First-principles data

With WC, we obtain for the (001) face of tetragonal rutile VO2 (7.0 Å film) (remark: doubtful: it includes the strain energy of another functional's geometry) a surface energy of 1.5 J m-2.

Calculations on the (11-20) surface of PbSnSSe (R3m) (6.3 Å film) with r²SCAN yield a computed bandgap of 0.4 eV.

With PBEsol, we obtain for neutral antisite aluminum on the molybdenum sublattice in rhombohedral NbMoAl10 (R-3, #148) (48-atom cell) a density of electronic states g(E) within roughly 0.4 eV on either side of the Fermi level of 0.281 states/eV per atom.

With PET-OMAD-S (machine-learned potential), we obtain for a neutral Sn vacancy (4-fold site) in Sn2Si3C2Ge3 (Cm) (30-atom cell, from the pure elements) an E_f of -0.8 eV.